Calculated properties

## GeAsSe (space group Pnna), +1.5% biaxial strain in the (001) plane
r2SCAN+D3(BJ) results
calculated smallest direct gap: 1.773 eV

## monoclinic MnTa₃O₈ (space group Cm)
r2SCAN results
remark: not the ground state
volume: 13.5 Å³ per atom

## monoclinic ordered Ba₂Al₀.₅In₀.₅SnP (space group Pm)
PBEsol results
mean distance from the P site to its first shell of neighbours: 2.385 Å

## cubic AgCo₂S₄ (space group Fd3̄m), at 7.5 GPa
PBEsol results
density of states within about 0.4 eV of the Fermi level: 0.468 states/eV per atom